Computed values

Calculations on the reaction SiH3CH3(g) → SiH2CH3* + H* (dissociative adsorption) at the two atoms of one dimer (bare Si and bare Si) on bare Si(001)-2×1 in a supercell containing four dimers (1.18 nm² slab cell) with rev-vdW-DF2//r2SCAN+rVV10 (remark: r2SCAN+rVV10 missed its lab check on barriers) yield an energy barrier measured from the adsorbed state of 0.36 eV, a ΔETS with reactants at infinite separation as reference of -0.20 eV, an Ea,rev of 1.93 eV and a max(Ej − Ei) over all states i and later states j of the reaction path of 0.36 eV.
With HSE06-D3(BJ)//r2SCAN+rVV10, we obtain for the reaction SiH2Cl* → SiH2* + Cl* (decomposition of an adsorbed fragment; the group's Cl moves to a surface Ge atom that is three or more bonds from its site, and its Si atom bonds to a surface Ge atom that is two bonds from its site) at the two atoms of one dimer (Ge-SiH2Cl and Sn-Cl) on clean Ge(001)-(2×1) apart from the reaction site (2.56 nm² slab cell) (remark: r2SCAN+rVV10 missed its lab check on barriers; a higher saddle may lie on the way; a lower path may exist; a state with two lone dangling bonds may have a lower, spin-polarized form; other bonds change too) a reaction barrier of 1.40 eV and an Ea,rev of 0.77 eV.
Calculations on the etch step (*NH)2(*O)SiF + HF(g) → (*NH)2SiF2 + *OH (HF breaking the Si-O back bond; NH in place of two of the site's O neighbours) on α-cristobalite SiO2(101) with 4.9 single silanols per nm² (1.63 nm² cell) with HSE06-D3(BJ)//r2SCAN+rVV10 with a CCSD(T) cluster correction (remark: r2SCAN+rVV10 missed its lab check on barriers) yield an activation energy Ea with respect to the adsorbed reactant state of 1.94 eV, a saddle-point energy relative to the separated-reactant asymptote of 1.33 eV and an Ea,rev of 1.35 eV.
Calculations on the reaction O-H* + Ru(C6H6)(chd) → O-Ru(chd)(C6H6·H)* (Ru(C6H6)(chd) = (benzene)(1,3-cyclohexadiene)ruthenium) on amorphous Al₂O₃ with 7.2×10¹⁴ OH/cm² (lateral cell area: 1.11 nm²) with r2SCAN+rVV10 (remark: this method missed its lab check on barriers; a lower path may exist; includes a surface proton's move; one patch of a glass that a learned potential made; the slab has a lower form) yield a reaction barrier from the adsorbed state of 1.98 eV.
Calculations on the reaction F* + H* → HF(g) (recombinative desorption) at two bonded surface atoms (Ge-F and Ge-H) on Si(110) with H termination away from the reaction site (1.25 nm² slab cell) with r2SCAN+rVV10 (remark: this method missed its lab check on barriers) yield a reaction barrier of 2.13 eV and an Eb,rev referenced to the adsorbed products of 0.47 eV.
With HSE06-D3(BJ)//r2SCAN+rVV10, we obtain for the reaction Ru(CO)3(dmbd·H)* + H2 → RuH(CO)3(dmbd·H)* + H* (with that H on an atom that held the fragment) on amorphous Ta2O5 with 4.7 OH per nm², carrying the product of O-H* + Ru(dmbd)(CO)3 → O-Ru(CO)3(dmbd·H)* (lateral cell area: 1.27 nm²) (remark: not checked against measurements; one patch of a glass that a learned potential made; the precursor's own reaction is doubtful; the saddle may be that of another motion; the slab has a lower form) a reaction barrier from the adsorbed state of 0.89 eV and a ΔE‡ relative to the separated reactants of 0.76 eV.
With r2SCAN+rVV10, we obtain for the reaction N-H* + MoF6 → N-MoF5* + HF on amorphous Si2N2O with 1.7 NH2, 3.4 OH and 3.4 NH per nm² (1.18 nm² cell) (remark: this method missed its lab check on barriers; includes a surface proton's move; its edge-sharing tetrahedra may be unusually reactive; one patch of a glass that a learned potential made; the slab has a lower form) a reaction barrier from the adsorbed state of 1.10 eV.
Calculations on the reaction Cl* + H* → HCl(g) (recombinative desorption) at the two atoms of one dimer (In-Cl and P-H) on otherwise clean InP(001)-2×4 with mixed dimers (2.77 nm² cell) with HSE06-D3(BJ)//r2SCAN+rVV10 (remark: r2SCAN+rVV10 missed its lab check on barriers; no saddle was found) yield a reaction barrier of 1.60 eV.
Calculations on the reaction WCl5 → WCl5* (in which the surface's Si-N bond parts) on amorphous Si₃N₄ with 4.3 NH₂ and 4.3 NH per 100 Å² of surface (lateral cell area: 1.16 nm²) with optB88-vdW//r2SCAN+rVV10 (remark: r2SCAN+rVV10 missed its lab check on barriers; includes a surface proton's move; its edge-sharing tetrahedra may be unusually reactive; one patch of a glass that a learned potential made; the slab has a lower form) yield a reaction barrier from the adsorbed state of 1.14 eV.
With ωB97M-V//r2SCAN+rVV10, we obtain for the reaction O-H* + Ru(EtCp)(NC4H4) → O-Ru(NC4H4)* + EtCpH (Ru(EtCp)(NC4H4) = (ethylcyclopentadienyl)(pyrrolyl)ruthenium) on amorphous HfO₂ with 6.7×10¹⁴ OH/cm² (lateral cell area: 1.19 nm²) (remark: r2SCAN+rVV10 missed its lab check on barriers; one patch of a glass that a learned potential made) a reaction barrier from the adsorbed state of 2.91 eV and a ΔE‡ relative to the separated reactants of 0.88 eV.
With r2SCAN+rVV10, we obtain for the ligand transfer F* + HI → I* + HF, which hands I to a top Zr atom (originally bonded to 5 F and 3 O) on F-covered monoclinic ZrO₂(-111), 18.0 F atoms/nm² (lateral cell area of 1.33 nm²) (remark: this method missed its lab check on barriers; a lower path may exist; the starting site has a lower form; the surface is metastable, as it has a lower form) an energy barrier from the adsorbed state of 0.89 eV, a saddle-point energy relative to the separated reactants of 0.50 eV, a reverse barrier height referenced to the adsorbed products of 0.34 eV and an overall activation barrier including product desorption (maximum energy increase from any state to a subsequent one) of 0.96 eV.
With rev-vdW-DF2//r2SCAN+rVV10, we obtain for the reaction [C5H14NSi]* + CoCp2 → C5H5* + [C5H14NSi]Co(C5H5)* (CoCp2 = bis(cyclopentadienyl)cobalt) at a full inhibitor layer of (dimethylamino)trimethylsilane (bound by SiMe3(NMe2) → SiC5H14N* + ½ H2; 2.0 per nm²) on bare Co(0001) surface (lateral cell area: 1.47 nm²) (remark: not checked against measurements; from a constrained structure, not a true saddle; its electronic state is in doubt) a reaction barrier from the adsorbed state of 2.71 eV.